{"compound": "Ru at the Σ5 (001) twist grain boundary in bcc Mo", "system": "1.01 solute atoms per nm²", "method": "RPBE", "remark": "the same calculation in r2SCAN missed its lab check", "lowest segregation energy E_seg,min with respect to the most stable solute site in bulk Mo (negative if bound) [eV]": -1.06}
{"compound": "wurtzite ZnO", "space_group": "P63mc", "system": "Mo on Zn's site, charge +3, spin 1/2, about Cs symmetry, nucleus: Mo with 5 O at 1.79 to 2.16 Å, part of the defect and with the most spin", "method": "r2SCAN on HSE06 geometries", "remark": "transition-metal guests' couplings missed their lab check; the orbital term is left out, and may be large", "⁹⁵Mo Fermi-contact hyperfine constant [MHz]": 83.9, "molybdenum-95 axial hyperfine coupling b (A∥ = a + 2b) [MHz]": 31.6}
{"compound": "product complex of the gas-phase protolysis Cu(hfac)(cod) + HCl → Cu(cod)Cl + Hhfac", "system": "singlet; Hhfac: hexafluoroacetylacetone (enol), cod: 1,5-cyclooctadiene, hfac: hexafluoroacetylacetonate", "method": "ωB97X-D3(BJ)", "r_Cu–O (bond cleaved in the reaction) [Å]": 2.18, "Mayer bond order (MBO) of the Cu–O bond cleaved during the reaction": 0.18, "r_H–Cl (bond cleaved in the reaction) [Å]": 1.98, "Mayer bond order (MBO) of the H–Cl bond cleaved during the reaction": 0.23, "d(Cu–Cl) for the bond formed by the reaction [Å]": 2.22, "Mayer bond order of the Cu–Cl bond formed in the reaction": 0.68}
{"compound": "(-111) facet of monoclinic HfO2 with an added HCl loading of 0.8 per nm² on the formerly bare surface", "system": "recoil ejection of HfCl from the surface, Hf at z_top − 1.82 Å (z_top = highest atom), HfCl kicked as one unit along the outward normal with its shared ligands, bonded to the surface via 6 Hf-O and 2 Cl-Hf, A = 1.31 nm², T = 0 K, 22.91 eV recoil, single trajectory, fragment = kicked atoms + ligands that went with them − any that came off", "method": "r2SCAN molecular dynamics", "spin moment integrated in the departing fragment's atomic spheres at 112.3 fs [μ_B]": 0.00, "spin moment integrated in the departing fragment's atomic spheres at 136.3 fs [μ_B]": 0.00, "spin moment integrated in the departing fragment's atomic spheres at 161.8 fs [μ_B]": 0.00, "spin moment integrated in the departing fragment's atomic spheres at 193.3 fs [μ_B]": 0.00, "spin moment integrated in the departing fragment's atomic spheres at 232.3 fs [μ_B]": 0.00, "spin moment integrated in the departing fragment's atomic spheres at 269.8 fs [μ_B]": 0.00}
{"compound": "MoI4 + (CH3)2NNH2 → Mo(CH3N(CH3)NH)I3 + HI (protonolysis, gas phase)", "method": "ωB97M-V//ωB97X-D3(BJ)", "Eckart tunnelling factor κ at 100 °C for the highest TS": 1, "Eckart tunnelling factor κ at 200 °C for the highest TS": 1, "Eckart tunnelling factor κ at 300 °C for the highest TS": 1, "Eckart tunnelling factor κ at 400 °C for the highest TS": 1}
{"compound": "single-atom Ni adsorbate on free-standing puckered GeS monolayer", "method": "r2SCAN+rVV10 + SOC", "remark": "an unsure charge correction; such values missed their lab check", "(-1/-2) thermodynamic transition level above the valence band edge [eV]": 1.97, "(-1/-2) thermodynamic transition level below the conduction band edge [eV]": -0.02, "absolute (-1/-2) transition level (vacuum level = 0) [eV]": -3.36}
{"compound": "monoclinic (P21/c) HfO2 with In on 6.25% of the cation sites and compensating vacancies on 1.56% of the O sites", "system": "clamped to the polar phase's (001) plane at -2% biaxial strain, in its own lowest orientation, one quasi-random Hf30In2O63 cell", "method": "HSE06 on r2SCAN+rVV10 geometries", "remark": "not checked against measurements", "energy referenced to the polar Pca21 film [meV per formula unit]": -55.2}
{"compound": "gaseous ZrF4(AsH3)⁻", "system": "doublet, in loosely held pieces, anion of: (arsine)tetrafluorozirconium", "method": "ωB97X-D3(BJ)", "d_min(Zr–F) [Å]": 1.989, "d(Zr–As) [Å]": 4.434}
{"compound": "gas-phase reaction GeCl3F + HF → GeCl2F2 + HCl", "method": "transition-state theory with Eckart tunneling on r2SCAN-D4//ωB97X-D3(BJ)", "remark": "the same calculation in ωB97M-V missed its lab check on rates", "log10 of the high-pressure-limit rate constant (cm³ molecule⁻¹ s⁻¹) at 100 °C": -24.7, "log10 of the high-pressure-limit rate constant (cm³ molecule⁻¹ s⁻¹) at 200 °C": -22.3, "log10 of the high-pressure-limit rate constant (cm³ molecule⁻¹ s⁻¹) at 300 °C": -20.7, "log10 of the high-pressure-limit rate constant (cm³ molecule⁻¹ s⁻¹) at 400 °C": -19.6}
{"compound": "Ir3 Li1", "space_group": "Imm2, orthorhombic", "system": "orientation-averaged, single crystal, diffuse surface scattering (p = 0)", "method": "PBEsol + a Boltzmann size-effect model", "remark": "not checked against measurements; its bulk resistivity comes from a calculation that missed its lab check", "ρ(295 K) of a square wire, w = h = 5 nm [uOhm cm]": 34.3, "ρ(295 K) of a square wire, w = h = 10 nm [uOhm cm]": 25.4, "ρ(295 K) of a square wire, w = h = 20 nm [uOhm cm]": 21.0, "ρ(295 K) of a square wire, w = h = 50 nm [uOhm cm]": 18.5}
{"compound": "amorphous In-Ga-O with In:Ga = 2:1", "system": "O atom (bonded to 1 In and 2 Ga; 2.93 Å from the defect) at interstitial H (charge +1; as a hydroxyl; nearest metals Ga at 2.4 Å, Ga at 2.4 Å, Ga at 2.4 Å, In at 2.8 Å and In at 2.9 Å)", "method": "HSE06 on r2SCAN geometries", "remark": "such values missed their lab check; a learned potential made the glass", "¹⁷O NMR quadrupolar coupling parameter C_Q [MHz]": 4.69}
{"compound": "reaction 9 Cu(P(CH3)3)Cp(g) + 7 Al(CH3)3(g) → Cu9Al4(s) + 3 Al(CH3)2Cp(g) + 6 CpH(g) + 9 P(CH3)3(g) + 15/2 C2H4(g) + 9/2 H2(g)", "method": "ωB97M-V with measured sublimation enthalpies and rev-vdW-DF2's formation energy of the solid", "remark": "this method missed its lab check", "ΔHr at 298 K [eV]": 2.06}
{"compound": "amorphous In-Zn-O with In:Zn = 1:3", "system": "In atom (bonded to 6 O; to 5 O without the defect; 3.42 Å from the defect) at an O vacancy holding two H (charge +2; as one H on metal and a hydroxyl; the missing O was bonded to 4 Zn; nearest metals Zn at 1.9 Å, Zn at 1.9 Å, Zn at 2.1 Å, Zn at 3.2 Å and Zn at 3.4 Å)", "method": "LAK on r2SCAN geometries", "remark": "such values missed their lab check, which had only other elements; a learned potential made the glass", "¹¹⁵In quadrupolar coupling constant C_Q [MHz]": -220}
{"compound": "C", "space_group": "Fd-3m", "system": "Zn on C's site, charge +1, spin 3/2, about Td symmetry", "method": "hybrid DFT (HSE06)", "remark": "such values missed their lab check; not corrected for spin contamination; values under 150 MHz may be the supercell's", "electron spin dipole-dipole part of the fine-structure parameter D [MHz]": 0.00, "magnitude of the zero-field splitting parameter E (spin-spin contribution only) [MHz]": 0.00}
{"compound": "hydroxyl-covered hexagonal La2O3(0001) bearing 10.0 OH groups per square nanometer", "system": "N atom (in C4H12N2Zr; bonded to 2 C and Zr; one of 2 alike) of the adsorbed product of the step O-H* + O-Zr(NMe2)3* → (O)2Zr(NMe2)2* + HNMe2 (earlier: Zr(NMe2)4 binds at O-H and loses NMe2 as HNMe2), surface coverage 0.83 nm⁻²", "method": "r2SCAN+rVV10", "remark": "one of several forms of this termination; the surface is metastable, as it has a lower form; the product may have lower forms", "length of the N–C bond [Å]": 1.44, "length of the N–Zr bond [Å]": 2.12, "height along the surface normal, measured from the adsorbate-free slab's topmost heavy atom [Å]": 2.8}
{"compound": "amorphous oxide with a metal composition of In:Ga:Zn = 3:2:1", "system": "O atom (bonded to 1 In, 2 Ga and 1 Zn; to 2 In, 1 Ga and 1 Zn without the defect; 2.89 Å from the defect) at an O vacancy with one H 6.8 Å away (charge +1; as H on metal; the missing O was bonded to 2 In, 1 Ga and 1 Zn; the metals nearest to the vacant site are Zn at 1.9 Å, In at 1.9 Å, Ga at 2.3 Å, In at 2.5 Å and In at 3.4 Å)", "method": "LAK on r2SCAN geometries", "remark": "such values missed their lab check; a learned potential made the glass; includes a lasting rearrangement of the glass", "¹⁷O NMR quadrupolar coupling parameter C_Q [MHz]": 3.83}